DFT results

HSE06 hybrid DFT predicts that MgAlGaGeN4 (Ima2, orthorhombic) has a calculated electronic band gap of 2.03 eV. HSEsol gives a (110)-oriented VPdAu surface (I4mm, tetragonal) (film thickness 5.8 Å) a calculated electronic band gap of 0.00 eV. HSE12s gives a (001)-oriented YRe4Si2 surface (P42/mnm, tetragonal) (film thickness 10.3 Å) a calculated electronic band gap of 0.00 eV. HSE06 hybrid DFT predicts that Y4Ga2N (I4/mmm, tetragonal) has a calculated electronic band gap of 0.00 eV. HSE12 predicts that a (101)-oriented Zr4CoPd surface (P4/mcc, tetragonal) (film thickness 6.2 Å) has a calculated electronic band gap of 0.00 eV. BEEF-vdW predicts that Ti2Au2C (R-3m, rhombohedral) has a calculated electronic band gap of 0.00 eV. r2SCAN meta-GGA predicts that a (110)-oriented NbRh4Al5 surface (P4/mmm, tetragonal) (film thickness 6.3 Å) has a calculated electronic band gap of 0.00 eV. HSE06 hybrid DFT gives a (010)-oriented La3AuAg3 surface (Imm2, orthorhombic) (film thickness 9.4 Å) a calculated electronic band gap of 0.00 eV.